First-principles data

1. fluorinated monoclinic HfO2(001), with 7.6 bridging F per nm², then modified (added HF: 5.7 per nm²), recoil ejection of H2O from the surface, single trajectory, recoil energy 1.552 eV, whole H₂O group kicked along the outward surface normal, 1 O–Hf bond to the surface, group's O atom 0.31 Å below the topmost atom, 1.06 nm² cell, 0 K: r2SCAN molecular dynamics (remark: may be off, as the trajectory didn't conserve energy well) magnetic moment enclosed by the atom-centred spheres of the H₂O at a simulation time of 13.3 fs 0.00 Bohr magnetons, magnetic moment enclosed by the atom-centred spheres of the H₂O at a simulation time of 29.8 fs 0.00 Bohr magnetons, magnetic moment enclosed by the atom-centred spheres of the H₂O at a simulation time of 50.8 fs 0.00 Bohr magnetons, magnetic moment enclosed by the atom-centred spheres of the H₂O at a simulation time of 73.3 fs 0.00 Bohr magnetons, magnetic moment enclosed by the atom-centred spheres of the H₂O at a simulation time of 100.3 fs 0.00 Bohr magnetons, magnetic moment enclosed by the atom-centred spheres of the H₂O at a simulation time of 130.3 fs 0.00 Bohr magnetons